First-principles data

Calculations on ZnO with dual cation substitution by Na (8.33%) and Al (8.33%) in the layered-hexagonal (h-BN-type) phase, layers held planar (fully relaxed Zn$_{40}$Na$_{4}$Al$_{4}$O$_{48}$ supercell, one special quasi-random structure) with r²SCAN+rVV10 yield a volume per cation site of 22.37 Å³ and a c/a ratio of 1.273.
Calculations on rock salt AlN with C on 4.17% of the anion sites and O on 4.17% of the anion sites (Al$_{48}$C$_{2}$N$_{44}$O$_{2}$ cell at its equilibrium lattice parameters) with r²SCAN+rVV10 yield a volume per cation site of 16.54 Å³.
Calculations on Si-substituted wurtzite Al$_{0.75}$Sc$_{0.25}$N (cation-site fraction 6.25%) with compensating cation vacancies (cation-site fraction 2.08%) ((0001) film, ε$_{xx}$ = ε$_{yy}$ = +2%, single SQS cell (Al$_{32}$Sc$_{12}$Si$_{3}$N$_{48}$), lowest unconstrained switching pathway found, 48 f.u. switched) with r²SCAN+rVV10 yield a volume per cation site (at the transition state) of 22.62 Å³, a c/a ratio (at the transition state) of 1.485 and a calculated band gap (at the transition state) of 3.11 eV.
Calculations on Be-Ti co-doped wurtzite GaN with 12.5% Be and 12.5% Ti on the cation sites (zero pressure, single Ga$_{36}$Be$_{6}$Ti$_{6}$N$_{48}$ SQS realization, uniform (no nucleation or domain walls) switching through the layered hexagonal structure) with r²SCAN+rVV10 yield a volume per cation site (at the transition state) of 21.54 Å³, a c/a ratio (at the transition state) of 1.432 and a calculated band gap (at the transition state) of 1.53 eV.
With r²SCAN+rVV10, we obtain for the polar Pca2₁ phase of Hf$_{0.5}$Zr$_{0.5}$O$_{2}$ with 12.5 cat.% Ti ((001) film, ε$_{xx}$ = ε$_{yy}$ = 0%, single SQS cell (Hf$_{14}$Zr$_{14}$Ti$_{4}$O$_{64}$), lowest unconstrained switching pathway found, 32 f.u. switched) a volume per cation site (at the transition state) of 33.16 Å³ and a calculated band gap (at the transition state) of 3.65 eV.
Calculations on Ga-doped layered hexagonal ZnO with charge-compensating cation vacancies (Ga on 12.5%, vacancies on 6.25% of cation sites), layers held flat (fully relaxed Zn$_{39}$Ga$_{6}$O$_{48}$ supercell, one special quasi-random structure) with r²SCAN+rVV10 yield a volume per cation site of 22.13 Å³ and a c/a ratio of 1.305.
With r²SCAN+rVV10, we obtain for polar orthorhombic (Pca21) Hf0.5Zr0.5O2 with Y on 12.5% of the cation sites and Mo on 6.25% of the cation sites (stress-free, one quasi-random Hf13Zr13Y4Mo2O64 cell, uniform polarization reversal with the polar and spacer layers swapping roles) a volume per cation site (at the transition state) of 34.41 Å³ and a calculated band gap (at the transition state) of 2.23 eV.
Calculations on Na-Al co-doped wurtzite ZnO with 25% Na and 25% Al on the cation sites (fully relaxed Zn$_{24}$Na$_{12}$Al$_{12}$O$_{48}$ supercell, one special quasi-random structure) with r²SCAN+rVV10 yield a volume per cation site of 23.85 Å³, a c/a ratio of 1.578 and a mean internal parameter u of 0.3843.
With r²SCAN+rVV10, we obtain for polar orthorhombic (Pca21) Hf0.5Zr0.5O2 with Pr on 6.25% of the cation sites and compensating vacancies on 1.56% of the O sites (stress-free, one quasi-random Hf15Zr15Pr2O63 cell, uniform polarization reversal with the polar and spacer layers swapping roles) (remark: the band's highest image may be no saddle; another path to the same state is lower; 4f levels left out) a volume per cation site (at the transition state) of 36.11 Å³ and a calculated band gap (at the transition state) of 3.87 eV.
With r²SCAN+rVV10, we obtain for the polar Pca2₁ phase of HfO$_{2}$ with 6.25 cat.% Gd and compensating vacancies on 1.56% of O sites ((001) film, ε$_{xx}$ = ε$_{yy}$ = +1%, single SQS cell (Hf$_{30}$Gd$_{2}$O$_{63}$), lowest unconstrained switching pathway found, 32 f.u. switched) (remark: 4f levels left out) a volume per cation site (at the transition state) of 34.24 Å³ and a calculated band gap (at the transition state) of 4.13 eV.
Calculations on Y- and Nb-codoped o-HfO$_{2}$ (Pca2₁), Y at 6.25% and Nb at 6.25% of the cation sublattice ((001) film, ε$_{xx}$ = ε$_{yy}$ = +2%, single SQS cell (Hf$_{28}$Y$_{2}$Nb$_{2}$O$_{64}$), lowest unconstrained switching pathway found, 32 f.u. switched) with r²SCAN+rVV10 yield a volume per cation site (at the transition state) of 34.54 Å³ and a calculated band gap (at the transition state) of 3.66 eV.
Calculations on wurtzite GaN with Mg on 8.33% of the cation sites and Sn on 8.33% of the cation sites (stress-free, one quasi-random Ga40Mg4Sn4N48 cell, uniform polarization reversal through the layered hexagonal structure) with r²SCAN+rVV10 yield a volume per cation site (at the transition state) of 22.80 Å³, a c/a ratio (at the transition state) of 1.397 and a calculated band gap (at the transition state) of 1.38 eV.
With r²SCAN+rVV10, we obtain for ZrO$_{2}$:(La,Cl) in the polar Pca2₁ phase, 6.25% cation-site La and 3.12% anion-site Cl (σ = 0, Zr$_{30}$La$_{2}$O$_{62}$Cl$_{2}$ SQS (one configuration), lowest path found for P reversal of 32 f.u., no constraint on the path) (remark: the saddle is unconfirmed) a volume per cation site (at the transition state) of 34.93 Å³ and a calculated band gap (at the transition state) of 4.09 eV.
With r²SCAN+rVV10, we obtain for the antipolar Pbca phase of Hf$_{0.5}$Zr$_{0.5}$O$_{2}$ with Sr substituted on 3.12% of the cation sites and 1.56% of the O sites vacant for charge compensation (on a (001) polar-phase template at 0% epitaxial strain, in its own energetically favored orientation, one Zr$_{16}$Hf$_{15}$SrO$_{63}$ quasirandom configuration) a volume per cation site of 33.74 Å³ and a mean in-plane stress (positive if tensile) of 1.4 GPa.